{"formula": "OSiO* → SiO* + O* step on ruthenium/silicon-terminated CsCl-type RuSi(110)", "xc": "optB88-vdW//rev-vdW-DF2", "remark": "the same calculation in rev-vdW-DF2 missed its lab check; the surface itself rearranges; a pose that displaces a surface atom is lower", "activation energy from the adsorbed reactant [eV]": 1.24}